Calculated properties

| compound | case | method | remark | result |
|---|---|---|---|---|
| unsupported 6-cation-layer ZrO2 (001) slab cleaved from the monoclinic P21/c phase | 1 La_Zr and 1 H_i in a bare 2×1 cell of 54 Å², dopants in the first cation layer | r²SCAN on r²SCAN+rVV10 geometries | not checked against measurements | solution energy relative to hexagonal La2O3, H2O and monoclinic ZrO2 -1.903 eV per La; ΔE_vac(doped) − ΔE_vac(undoped) with ΔE_vac taken as dopant-side face minus far face -1.06 eV |
| slab model of the orthorhombic Pca21 HfO2 (111) surface (free-standing, 6 cation layers) | P along c, 1 × (+OH⁻ positive face, +H⁺ negative face), 2 La-for-Hf substitution and 1 V_O per 45 Å² surface cell, dopants in the inner middle layers | r²SCAN+rVV10 | not checked against measurements | solution energy (hexagonal La2O3 consumed, monoclinic HfO2 formed) 0.501 eV per La |
| freestanding (111)-oriented cubic fluorite CeO2 (Fm-3m) film 6 cation layers thick | unpassivated slab, 1×2 in-plane supercell, 2 La in place of Ce and 1 missing O per 102 Å², dopants in the second cation plane | one-shot HSE06 on r²SCAN+rVV10 orbitals and geometries | not checked against measurements | solution energy (taking up hexagonal La2O3 and giving off fluorite CeO2) -0.140 eV per La |
| antipolar Pbca Hf0.5Zr0.5O2 (001) slab in vacuum (6 cation layers) | indexed on a 10.0 × 5.2 × 5.1 Å cell, Hf and Zr in alternate planes, bare, doped with 1 La for Hf and 1 interstitial H per 53 Å² cell, dopants in the second cation layer | one-shot HSE06 on r²SCAN+rVV10 orbitals and geometries | not checked against measurements | solution energy relative to hexagonal La2O3, H2O and monoclinic HfO2 -0.822 eV per La |
| isolated slab of 7 cation layers cleaved from bulk α-Al2O3 (corundum, R-3c) along the (0001) plane | indexed on a 4.8 × 4.8 × 13.0 Å cell, 2×2 cell, bare, 1 La for Al per 78 Å² cell, dopants in the middle layers | r²SCAN+rVV10 | not checked against measurements | solution energy (taking up hexagonal La2O3 and giving off corundum) 4.583 eV per La; absolute difference in vacuum-level step between the doped and undoped films 0.65 eV |
| isolated AlN(10-10) slab of 6 cation planes built from the P6_3mc wurtzite phase | 3×2 lateral cell (92 Å²), no adsorbates, 1 substitutional La at Al sites, dopants in the film centre | one-shot HSE06 on r²SCAN+rVV10 orbitals and geometries | not checked against measurements | solution energy (taking up rock-salt LaN and giving off wurtzite AlN) 2.955 eV per La |
| free-standing rutile (P42/mnm) TiO2(110) slab with 6 cation layers | (2×1) surface supercell, unpassivated, 1 La_Ti + 1 F_O per 38 Å², dopants in the central layers | one-shot HSE06 on r²SCAN+rVV10 orbitals and geometries | not checked against measurements | solution energy (taking up hexagonal La2O3 and HF and giving off rutile TiO2 and H2O) 1.064 eV per La |